First-principles data

| Crystal | Symmetry | Functional | Remark | Formation enthalpy [eV/atom] | observed |
|---|---|---|---|---|---|
| Cd$_5$SSe$_5$Zn | Cm, monoclinic | GGA-PBE | - | -0.63 | - |
| Al5GaP6 | P31m | WC | doubtful: it includes the strain energy of another functional's geometry | -0.56 | - |
| O$_4$RuTi | P$\bar{4}$2$_1$m, tetragonal | AM05 | doubtful: it includes the strain energy of another functional's geometry | -1.96 | - |
| GaN$_{10}$Sc$_6$Y$_3$ | Pm, monoclinic | TPSS | doubtful: it includes the strain energy of another functional's geometry | -1.68 | - |
| HfO$_8$SiSn$_2$ | Immm, orthorhombic | SevenNet-0 (machine-learned potential) | - | -2.31 | - |
| PtNiGeSi | Pmm2 | PET-OMat-S (machine-learned potential) | - | -0.33 | - |
| In7As6Sb | I-4m2 | GGA-PBEsol | - | -0.16 | - |
| beta-trilithium arsenate | - | GGA-PBEsol | - | -1.99 | formation enthalpy = -1623.4 kJ/mol, or -2.1032 eV/atom (orthorhombic, 298 K) |